DFT results

crystal & case & functional & remark & smallest-magnitude principal value of the ¹⁷⁷Hf hyperfine tensor [MHz] & principal component of A(¹⁷⁷Hf) with the second-largest magnitude [MHz] & ¹⁷⁷Hf principal hyperfine coupling constant (largest in magnitude) [MHz] \\
\hline
ferroelectric orthorhombic HfO$_{2}$ & substitutional Ti impurity at the Hf site adjacent to a H interstitial (Ti$_{Hf}$–H$_{i}$), charge +2, spin 1/2, about C1 symmetry, nucleus: Hf with 7 O at 2.11 to 2.22 Å, 2.16 Å from the atom with the most spin & hybrid DFT (HSE06) & hardly checked against measurements for such a metal; the electron may be partly the host's own; the isotropic part lacks core polarization & -13.1 & -13.3 & -14.7 \\